{"compound": "Ta4Nb3Co6", "space_group": "R-3m", "method": "r²SCAN", "largest spin magnetic moment in an atom-centered sphere [μ_B]": 1.06}
{"compound": "Yb4Mn2Sn5", "space_group": "C2/m", "method": "r²SCAN", "largest spin magnetic moment in an atom-centered sphere [μ_B]": 4.04}
{"compound": "CaFe2Ga3", "space_group": "Cmcm", "method": "r²SCAN", "largest spin magnetic moment in an atom-centered sphere [μ_B]": 2.60, "total energy of the lowest non-AM ordering minus that of the lowest AM ordering [meV per magnetic atom]": -399}
{"compound": "K2CoI4", "space_group": "P21/m", "method": "r2SCAN+U+rVV10", "largest spin magnetic moment in an atom-centered sphere [μ_B]": 2.58}
{"compound": "CaBe2Ge2-type GdIr2Si2", "method": "r²SCAN", "largest spin magnetic moment in an atom-centered sphere [μ_B]": 7.09}
{"compound": "Ta3Nb4Co6", "space_group": "R-3m", "method": "r²SCAN", "largest spin magnetic moment in an atom-centered sphere [μ_B]": 1.00, "total energy of the lowest non-AM ordering minus that of the lowest AM ordering [meV per magnetic atom]": -2.5}
{"compound": "InNp2F8", "space_group": "C2/m", "method": "r2SCAN+U", "largest spin magnetic moment in an atom-centered sphere [μ_B]": 3.15}
{"compound": "ThMn12", "space_group": "I-4m2", "method": "r²SCAN", "largest spin magnetic moment in an atom-centered sphere [μ_B]": 3.80, "total energy of the lowest non-AM ordering minus that of the lowest AM ordering [meV per magnetic atom]": -14}
{"compound": "Sc2FeGa3", "space_group": "P63/mmc", "method": "r²SCAN", "largest spin magnetic moment in an atom-centered sphere [μ_B]": 2.54, "total energy of the lowest non-AM ordering minus that of the lowest AM ordering [meV per magnetic atom]": -19}
{"compound": "Rb3Tl2PuO6", "space_group": "C2/m", "method": "r2SCAN+U", "largest spin magnetic moment in an atom-centered sphere [μ_B]": 1.24}
{"compound": "Y2VPt3Ge4", "space_group": "P-4m2", "method": "r²SCAN", "largest spin magnetic moment in an atom-centered sphere [μ_B]": 2.02}
{"compound": "Ti5AlSn2", "space_group": "I4/mcm", "method": "r²SCAN", "largest spin magnetic moment in an atom-centered sphere [μ_B]": 0.59, "total energy of the lowest non-AM ordering minus that of the lowest AM ordering [meV per magnetic atom]": -9.8}
{"compound": "Tl3BiPu3Se8", "space_group": "R-3m", "method": "r2SCAN+rVV10", "largest spin magnetic moment in an atom-centered sphere [μ_B]": 4.62}
{"compound": "Ca3Fe2O5Cl2", "space_group": "I4/mmm", "method": "r2SCAN+U+rVV10", "largest spin magnetic moment in an atom-centered sphere [μ_B]": 3.76}
{"compound": "MgCrPd6", "space_group": "P4/mmm", "method": "r²SCAN", "largest spin magnetic moment in an atom-centered sphere [μ_B]": 3.36}
{"compound": "RbUOsO6", "space_group": "Imma", "method": "r²SCAN", "largest spin magnetic moment in an atom-centered sphere [μ_B]": 0.99, "avg. spin splitting (VBM − 1 eV to VBM) [eV]": 0.039, "average spin splitting within 1 eV above the conduction band minimum [eV]": 0.046, "total energy of the lowest non-AM ordering minus that of the lowest AM ordering [meV per magnetic atom]": 0.5}
{"compound": "Ti5NbAl2", "space_group": "I4/mmm", "method": "r²SCAN", "largest spin magnetic moment in an atom-centered sphere [μ_B]": 1.02}
{"compound": "FeAl2I8", "space_group": "C2/m", "method": "r2SCAN+U+rVV10", "largest spin magnetic moment in an atom-centered sphere [μ_B]": 3.66}
{"compound": "CuNi3Se4", "space_group": "P-4m2", "method": "r²SCAN", "largest spin magnetic moment in an atom-centered sphere [μ_B]": 0.69, "total energy of the lowest non-AM ordering minus that of the lowest AM ordering [meV per magnetic atom]": -14}
{"compound": "MnRhAu2", "space_group": "P4/mmm", "method": "r²SCAN", "largest spin magnetic moment in an atom-centered sphere [μ_B]": 4.25}
{"compound": "NaMn2VF8", "space_group": "Cmmm", "method": "r2SCAN+U", "largest spin magnetic moment in an atom-centered sphere [μ_B]": 4.23}
{"compound": "CaNiSc4O8", "space_group": "R3m", "method": "r2SCAN+U", "largest spin magnetic moment in an atom-centered sphere [μ_B]": 1.69}
{"compound": "Li3Ca2OsO6", "space_group": "C2/m", "method": "r²SCAN", "largest spin magnetic moment in an atom-centered sphere [μ_B]": 1.42}
{"compound": "AcFePoO6", "space_group": "P-31c", "method": "r2SCAN+U", "largest spin magnetic moment in an atom-centered sphere [μ_B]": 4.02}
{"compound": "Y5Mg", "space_group": "Cm", "method": "r²SCAN", "largest spin magnetic moment in an atom-centered sphere [μ_B]": 0.33}
{"compound": "FeNi5Sb", "space_group": "P4/mmm", "method": "r²SCAN", "largest spin magnetic moment in an atom-centered sphere [μ_B]": 3.21}
{"compound": "Co5ZnAl2B2", "space_group": "P4/mbm", "method": "r²SCAN", "largest spin magnetic moment in an atom-centered sphere [μ_B]": 0.45, "avg. spin splitting (VBM − 1 eV to VBM) [eV]": 0.023, "average spin splitting within 1 eV above the conduction band minimum [eV]": 0.033, "maximum spin polarisation of the current [%]": 20, "total energy of the lowest non-AM ordering minus that of the lowest AM ordering [meV per magnetic atom]": 0.2}
{"compound": "UNi2P2", "space_group": "I4/mmm", "method": "r²SCAN", "largest spin magnetic moment in an atom-centered sphere [μ_B]": 2.16}
{"compound": "La2CoSnO6", "space_group": "P21/c", "method": "r2SCAN+U", "largest spin magnetic moment in an atom-centered sphere [μ_B]": 2.62, "total energy of the lowest non-AM ordering minus that of the lowest AM ordering [meV per magnetic atom]": -1.0}
{"compound": "Sc2Mn3Ge", "space_group": "Ama2", "method": "r²SCAN", "largest spin magnetic moment in an atom-centered sphere [μ_B]": 3.48}
{"compound": "SrCo2Ga2", "space_group": "Fddd", "method": "r²SCAN", "largest spin magnetic moment in an atom-centered sphere [μ_B]": 1.12, "avg. spin splitting (VBM − 1 eV to VBM) [eV]": 0.061, "average spin splitting within 1 eV above the conduction band minimum [eV]": 0.14, "maximum spin polarisation of the current [%]": 51, "total energy of the lowest non-AM ordering minus that of the lowest AM ordering [meV per magnetic atom]": 13}
{"compound": "CrZr2S4", "space_group": "C2/m", "method": "r²SCAN", "largest spin magnetic moment in an atom-centered sphere [μ_B]": 3.32}